Simulation summary

HSE06 on r2SCAN geometries gives interstitial boron at the basal 90° Shockley partial with an silicon core in SiC (space group P6_3mc) (4H polytype, Burgers vector 1/3⟨1-100⟩, line along ⟨11-20⟩, glide plane (0001), core structure: glide set, with the single-period reconstruction, one defect per 12.3 Å of line) (remark: not checked against measurements) a charge transition level ε(+1/-1) in the bulk, relative to the VBM of 2.61 eV.
r²SCAN gives substitutional Ni on the Ga site at the Ga core of the undissociated 60° dislocation in GaAs (space group F-43m) (Burgers vector 1/2⟨110⟩, line along ⟨110⟩, glide plane (111), core structure: glide set, with a 5/7 ring and a single period, one defect per 16.0 Å of line) (remark: not checked against measurements; includes the potential of a charged line, which depends on the cell) a core-site defect level (0/-1) above bulk Ev of 0.49 eV.